According to r2SCAN meta-GGA, Ca3Pt4In4 in I-43m, No. 217 has a net spin moment of 0.00 Bohr magnetons per atom.